Simulation summary

[DFT (r2SCAN)] Cu4O3 [I41/amd]: computed band gap Eg = 0.61 eV; vs lab value: Cu4O3 (paramelaconite, I41/amd): optical gap 1.75 eV (298 K, approximate, sputtered film, direct allowed transition assumed, Tauc plot)